When TiTaMoRu (F-43m, #216) is calculated with SG4, the electronic DOS in a window of about ±0.4 eV centered on the Fermi energy is 0.671 states/eV per atom.
We ran r2SCAN meta-GGA on zirconium at the niobium position (ZrNb) in HfNbMn2 (P4/mmm, #123) (sublattice concentration 1/8) and found that its electronic DOS in a window of about ±0.4 eV centered on the Fermi energy is 0.785 states/eV per atom, its spin polarization P close to the Fermi level is -55.71 % and its highest spin moment of any atom is 0.716 Bohr magnetons.